Calculated properties

When anion-substituted WZ Zn0.67Mg0.33O ([Se] = 2.08% of anions) (stress-free, one quasi-random Zn32Mg16O47Se cell) is calculated with r2SCAN+rVV10, the ECN(Se) is 4.0 and the mean bond length of selenium atoms is 2.343 Å.